Calculated properties

formula; case; theory; remark; depth of E_F below the valence-band edge for rigid undoped-host bands with the same hole count [eV]; Fermi-level density of states N(E_F) for the same number of holes in rigid host bands [per eV per cm³]
MoTe2 (2H polytype, P63/mmc) containing 2.6×10²⁰ Nb atoms per cm³ on 2% of its Mo lattice sites; bulk layered crystal, periodic array of neutral dopants, at the undoped r2SCAN+rVV10 lattice, no spin-orbit coupling; TASK on r2SCAN+rVV10 geometries; not checked against measurements; 0.090; 5.7e+21
heavily cadmium-doped AlAs (F-43m, 1.4×10²¹ dopant atoms/cm³ on 6.25% of the aluminum sites); periodic array of neutral dopants, at the undoped r2SCAN lattice, no spin-orbit coupling; r2SCAN; not checked against measurements; 0.228; 9e+21